First-principles data

We ran DFT-r2SCAN on Au2AlGaGe2Se8 (C2) and found that its enthalpy of mixing ΔH_mix from the I-4 end members AuGaGeSe₄ and AuAlGeSe₄ is 0.087 meV/atom.